1. monoclinic Mg8Sn8Sb15As (space group #5): HSEsol calculated density 4.75 g cm⁻³, formation energy ΔEcp relative to the most competing phases 33 meV per atom
2. monoclinic Ta2NbS6 (space group #12): r²SCAN+D4 shear modulus G 24 GPa, modulus of elasticity in tension 61 GPa
3. TiNb2B4 (space group Immm), (001) surface: DFT-PBEsol E_vac − EF 4.1 eV
4. Ni5S8 (space group F-43m), (211) surface, no spin: r²SCAN+rVV10 surface energy 0.8 J/m^2
5. NiAs-type manganese antimonide: DFT-r2SCAN net spin moment 1.9 Bohr magnetons per atom; vs observed: saturation moment per atom = 1.75 μB (NiAs type, extrapolated to 0 K)
6. rhombohedral cesium hexafluoroantimonate (CsSbF6) (space group #148), (11-20) face: band alignment in G0W0 (on r²SCAN's bands) ionization energy (G0W0) 12.87 eV, one-shot GW electron affinity at the most stable facet 2.37 eV
7. tetragonal BaPtAl6 (space group #123), neutral barium vacancy: r²SCAN with the RPA's correction Ba vacancy formation energy with RPA correction 3.45 eV
8. monoclinic Li4C3 (space group #12): QSGW with the vertex fundamental gap from vertex-corrected quasiparticle self-consistent GW 2.52 eV, smallest direct gap in vertex-corrected quasiparticle self-consistent GW 3.68 eV
9. orthorhombic Ba2WO5 (space group #62), (100) face: r²SCAN+rVV10 surface energy 0.8 J/m^2
10. Sc16OsW15N48 (space group P1): DFT-HSE06 theoretical energy gap 1.2 eV
11. monoclinic Bi3InSn2Se8 (space group #12): r²SCAN+rVV10 incompressibility 36 GPa
12. Sr2Pb2CuFeO6 (space group Pmc21): r²SCAN+U highest magnetic moment on any atom 3.86 μB, magnetization 0.00 T, energy of the lowest non-ferromagnetic order relative to the ferromagnetic state -216 meV per magnetic atom